[r²SCAN] Co2NiCu3Sn6 (space group No. 148), at 16 gigapascals: lattice constant a = 6.690 Å, c = 14.65 Å, density = 9.471 g/cm^3, mean nearest-neighbour distance = 2.468 Å, d_min(Sn–first shell) = 2.497 Å, distance from tin to the furthest atom in its first coordination sphere = 2.590 Å
[SCAN] SrAu2In (space group No. 166): electronic density of states near the Fermi level (within about 0.2 eV) = 0.422 states/eV per atom, mean carrier speed at the Fermi energy = 9.114 10⁵ m/s
[SevenNet-l3i5 (machine-learned potential)] Sc5Co4Ni (space group No. 123), ε_[100] = +1.6%, uniaxial: lowest zone-centre optic mode frequency (negative when imaginary) = 45.50 cm-1
[HISS+SOC] MgHgSn2P4 (space group No. 82): calculated band gap = 1.77 eV
[BEEF-vdW] ordered MoSn1.5Ge0.5 (space group No. 42): formation enthalpy = 0.09 eV atom⁻¹
[GAM] InAl2PSb2 (space group No. 44): highest Γ-point phonon frequency of the simulation cell = 404.7 cm-1
[r²SCAN] YAgSSe (space group No. 4) (remark: without LO-TO splitting): maximum zone-center phonon frequency (no LO-TO splitting) = 285 cm-1
[r²SCAN] PdNi3Si2 (space group No. 99): formation enthalpy = -0.53 eV atom⁻¹
[HSEsol] Li2AgAs (space group No. 194): electronic density of states near the Fermi level (within about 0.2 eV) = 0.043 states/eV per atom
[r²SCAN+rVV10] GeIn4STe6 (space group No. 164), at the lattice parameters of GeAs4STe6: lowest zone-centre optic mode frequency (negative when imaginary) = -82.75 cm-1
[PBEsol] Sc3AlN4 (space group Cmmm): lowest zone-centre optic mode frequency (negative when imaginary) = 177.8 cm-1, κl,avg (300 K) = 16.29 W/(m K), isotropic average of the lattice thermal conductivity tensor at room temperature in the absence of isotopic disorder = 16.29 W/(m K)
[r²SCAN] LaPdTe (space group No. 187): calculated band gap = 0.00 eV
[HSEsol] YAlCO (space group No. 166): calculated direct gap Eg,dir = 1.932 eV
[HSE12] GaB2As3 (space group No. 156), at the lattice parameters of GaB2P3 (remark: doubtful): calculated band gap = 0.36 eV
[WC] TaVSn (space group No. 74): electronic density of states near the Fermi level (within about 0.2 eV) = 0.794 states/eV per atom
[optPBE-vdW] orthorhombic silver aluminum oxide: formation enthalpy = -2.12 eV atom⁻¹